formula & case & theory & remark & electric quadrupole interaction constant C_Q(⁶⁷Zn) [MHz] \\
\hline
a-GaZnO (Ga:Zn = 1:5) & Zn atom (bonded to 4 O; 3.49 Å from the defect) at an O vacancy with one H 2.6 Å away (charge -1; as H on metal; the missing O was bonded to 1 Ga and 2 Zn; the metals nearest to the vacant site are Zn at 1.4 Å, Zn at 1.5 Å, Zn at 1.8 Å, Ga at 2.5 Å and Zn at 2.9 Å) & HSE06 on r2SCAN geometries & such values missed their lab check; a learned potential made the glass; it may ionize in a larger cell; metals trap two of the electrons, and in HSE06 such forms are almost never as stable as charge +1 & -17.7 \\